{"formula": "zinc-blende BN", "case": "Ti_B center, charge state +1", "xc": "r2SCAN meta-GGA", "distance from Ti to N (the 4 nearest N) [Å]": 1.81, "stretching force constant between Ti and N (the 4 nearest N) [eV/Å²]": 26.7}